Simulation summary

Within r²SCAN+rVV10, Sn5Te4Se (space group I4/mmm) is found to have an imaginary part of the interband dielectric function at 3 eV of 16 and an imaginary part of the interband dielectric function at 5 eV of 2.3.
Within r2SCAN meta-GGA, RuNiNb6 (space group I4/mmm) is found to have an imaginary part of the interband dielectric function at 3 eV of 19 and an imaginary part of the interband dielectric function at 5 eV of 15.
Within r2SCAN meta-GGA, Zn2V3N (space group P4132) is found to have an imaginary part of the interband dielectric function at 3 eV of 16 and an imaginary part of the interband dielectric function at 5 eV of 11.
InTaRh2 (space group I4/mmm) was studied in r2SCAN meta-GGA, where its imaginary part of the interband dielectric function at 3 eV equals 19 and its imaginary part of the interband dielectric function at 5 eV equals 11.